{"formula": "Ba3TaVO8", "sg": "P-3, #147", "case": "gap: HSE06, wavelength: 589, thickness: 500", "xc": "r2SCAN with independent particles and HSE06's gap", "polarization-dependent absorption edge shift [eV]": 0.04, "α(589 nm) [per μm]": 0.00, "maximum theoretical power conversion efficiency (PCE) of a solar absorber layer 500 nm thick [%]": 0.0, "ion-clamped dielectric constant within the independent-particle approximation (IPA)": 4.01, "Abbe value": 32.3}